LiNaO2Zn (No. 12)
functional: LDA
electron band mass: 0.34 m0

Cd5STe4 (No. 8)
functional: PBEsol
remark: doubtful: the gap is so narrow that the bands may be inverted
electron band mass: 0.05 m0

Ba2AuP (R3m)
functional: r²SCAN+SOC
electron band mass: 0.46 m0

Ba3LaY3O9 (R3)
functional: r2SCAN
electron band mass: 0.48 m0

Ba2PdPtS12 (P-1)
functional: r2SCAN
electron band mass: 1.16 m0

Os2P12Ru (No. 2)
functional: LDA
electron band mass: 0.49 m0

Ag2CdS4Sn (No. 31)
functional: r2SCAN
electron band mass: 0.13 m0

As2Ba3O2Se6 (No. 164)
functional: r2SCAN
remark: doubtful
electron band mass: 0.32 m0

CN2Zn (No. 166)
functional: mBEEF
electron band mass: 0.65 m0

Ca2O6SbSc (No. 225)
functional: r2SCAN
electron band mass: 0.40 m0

RbAg2Cl3 (Immm)
functional: r2SCAN
electron band mass: 0.38 m0

AuBr7Cs2 (No. 139)
functional: HSE06
electron band mass: 0.52 m0

Ge2STe (No. 26), 2D sheet, 4-layer-thick film
functional: HISS
electron band mass: 0.62 m0

Mg4SeTe3 (No. 38)
functional: GLLB-SC
electron band mass: 0.26 m0

BaMg2O8P2 (No. 147)
functional: r²SCAN+D3(BJ)-ATM
electron band mass: 0.52 m0

Ba3Cu4O6Sr (No. 1)
functional: PBEsol
electron band mass: 0.84 m0

Li4O4Sn (No. 63)
functional: mBEEF
electron band mass: 0.58 m0

PbGe3O8 (P2)
functional: SCAN
electron band mass: 0.17 m0

BaH3N3Sr5 (No. 157)
functional: TM
electron band mass: 0.71 m0

Be3SSe2 (No. 12)
functional: sX-LDA
remark: doubtful
electron band mass: 0.47 m0

KLi2Sb (Pmmn)
functional: HSE06
electron band mass: 0.27 m0

wakefieldite (O4VY)
functional: MS2
electron band mass: 1.21 m0

BeS2Zn (No. 26)
functional: mTASK
electron band mass: 0.38 m0

O8PSr3V (No. 160)
functional: r2SCAN
remark: doubtful
electron band mass: 5.88 m0